Task: estimate the r2SCAN+D3(BJ)-ATM result for the point defect As_P (next to 4 Al) in ordered Ga₀.₅Al₂.₅N₂P (No. 156) (1 out of 8).
Answer: substitutional energy 0.87 eV

Task: estimate the DFT-LDA result for W substituting for Hf in cotunnite HfO2 (Pnma) (1 in 8) (remark: doubtful: it includes the strain energy of another functional's geometry).
Answer: substitutional energy 7.09 eV

Q: What does GGA-PBEsol give for the point defect Pt_Co in SnCo₂Mn (No. 225) (1 out of 16)?
A: The substitutional energy is -0.29 eV.

Q: What does MACE-MPA-0 (machine-learned potential) give for the point defect Hf_Bi in BiBO₃ (No. 14) (1 out of 8)?
A: The substitutional energy is -5.90 eV.

Task: estimate the GGA-PBEsol result for S substituting for N in pyrite-type PdN2 (Pa-3) (1 in 32) (remark: doubtful).
Answer: substitutional energy -0.01 eV

Task: estimate the GGA-PBEsol result for the point defect Si_Sb in ordered Ga₀.₅Al₀.₅Sb (No. 21) (1 out of 16).
Answer: substitutional energy 0.42 eV

Task: estimate the r²SCAN result for the point defect Sb_Pd in InPd₃ (No. 221) (1 out of 24) (remark: doubtful).
Answer: substitutional energy -0.88 eV

Task: estimate the HSE result for Pt substituting for Fe (next to 3 Fe and 5 Si) in Fe11Si5 (Pm-3m) (1 in 22) (remark: doubtful: the cells may differ in a second way, such as a distortion that only some of them made, so their differences needn't come from the stated change).
Answer: substitutional energy -1.71 eV

Task: estimate the r2SCAN+rVV10 result for the point defect Se_Ge in Zr₃GeO₈ (No. 121) (1 out of 4).
Answer: substitutional energy 5.13 eV

Task: estimate the GGA-PBEsol result for the point defect Ti_Ta in IrTaSi (No. 62) (1 out of 8).
Answer: substitutional energy -0.61 eV

Task: estimate the PET-OMAD-S (machine-learned potential) result for Au substituting for Pd in La5PdCu2 (Fmmm) (1 in 4).
Answer: substitutional energy -0.09 eV

Q: What does r²SCAN give for Ti substituting for Sc in Heusler ScPd2Sn (Fm-3m) (1 in 8)?
A: The substitutional energy is 1.03 eV.